We ran r2SCAN+rVV10 on an m-ZrO$_2$ ($\bar{1}$11) slab in vacuum (P21/c, 5 cation layers) (after adsorption of 1 HF per 44 Å² on each of the two surfaces) (remark: the same calculation in HSE06 missed its lab check; sensitive to the arrangement of H; the k-mesh can miss a band edge) and found that its IE from the bulk valence band edge (two-face mean) is 6.75 eV.
When an m-HfO$_2$ (011) slab in vacuum (P21/c, 10 cation layers) (clean surface) is calculated with one-shot HSE06 on r2SCAN+rVV10 orbitals and geometries (remark: this method missed its lab check; the k-mesh can miss a band edge), the IE from the bulk valence band edge (two-face mean) is 7.10 eV.
We ran one-shot HSE06 on r2SCAN+rVV10 orbitals and geometries on an unsupported ultrathin film of rutile-phase TiO$_2$ (P42/mnm) consisting of 4 cation planes parallel to (110) (2×1 in-plane cell, uptake of 2 HCl per face per 38 Å²) (remark: not checked against measurements; sensitive to the arrangement of H; the k-mesh can miss a band edge) and found that its ionization energy averaged over both surfaces is 8.27 eV.
When a free-standing (100) slab of antipolar orthorhombic (Pbca) Hf$_{0.5}$Zr$_{0.5}$O$_2$ with 2 cation layers (clean slab, Hf and Zr on alternating planes, indexed to a 10.0 × 5.2 × 5.1 Å bulk cell) is calculated with HSE06 on r2SCAN+rVV10 geometries (remark: not checked against measurements; the k-mesh can miss a band edge), the ionization energy averaged over both surfaces is 8.22 eV, the mean of the top- and bottom-surface EAs is 2.90 eV and the calculated bandgap energy (counting any surface states) is 5.32 eV.
When a free-standing (-111) film of 6 cation layers cut from monoclinic (P21/c) Hf0.5Zr0.5O2 (Hf and Zr in alternate planes, bare, doped with 2 Y for Hf and 1 O vacancy per 44 Å² cell, dopants in the middle layers) is calculated with r2SCAN+rVV10 (remark: not checked against measurements; the k-mesh can miss a band edge), the ionization energy of the surface with the higher vacuum level is 6.89 eV, the ionisation energy on the lower-vacuum-level side is 6.47 eV, the electron affinity (EA) at the higher-vacuum-level face is 3.41 eV, the electron affinity χ at the face with the lower vacuum level is 2.99 eV and the calculated bandgap energy (counting any surface states) is 3.48 eV.
When a free-standing α-Al$_2$O$_3$(11$\bar{2}$0) slab (corundum, R$\bar{3}$c) with 6 cation layers (1 adsorbed H$_2$O per face per 36 Å² surface unit cell, indices based on a 4.8 × 4.8 × 13.0 Å unit cell) is calculated with r2SCAN+rVV10 (remark: the same calculation in HSE06 missed its lab check; sensitive to the arrangement of H; the k-mesh can miss a band edge), the IE from the bulk valence band edge (two-face mean) is 7.01 eV.
When a freestanding ZnO thin film with (10$\bar{1}$0) orientation and 8 cation layers derived from the wurtzite structure (P63mc) (clean surface) is calculated with r2SCAN+rVV10 (remark: not checked against measurements; the k-mesh can miss a band edge), the ionization energy averaged over both surfaces is 5.92 eV, the mean of the top- and bottom-surface EAs is 4.89 eV and the calculated bandgap energy (counting any surface states) is 1.03 eV.
We ran r2SCAN+rVV10 on a free-standing (10-10) film of 6 cation layers cut from wurtzite (P63mc) AlN (2×1 cell, with 3 HF taken up on each face per 31 Å² cell) (remark: the same calculation in HSE06 missed its lab check; some molecules are loosely bound and turn easily; sensitive to the arrangement of H; the k-mesh can miss a band edge) and found that its IE from the bulk valence band edge (two-face mean) is 8.50 eV.
When the 8-cation-layer CeO$_2$(110) slab (fluorite, Fm-3m) in vacuum (surface oxygen replaced by fluorine (2 F per O), 1 O exchanged per side per 42 Å²) is calculated with one-shot HSE06 on r2SCAN+rVV10 orbitals and geometries (remark: not checked against measurements; the k-mesh can miss a band edge), the ionization energy averaged over both surfaces is 8.26 eV.
When the 3-cation-layer free-standing (110) slab of α-PbO$_2$-structured GeO$_2$ (Pbcn) (indices in the a, b, c = 4.3, 5.3, 4.8 Å setting, adsorbate-free) is calculated with r2SCAN+rVV10 (remark: not checked against measurements; the k-mesh can miss a band edge), the ionization energy averaged over both surfaces is 8.00 eV, the mean of the top- and bottom-surface EAs is 5.57 eV and the calculated bandgap energy (counting any surface states) is 2.42 eV.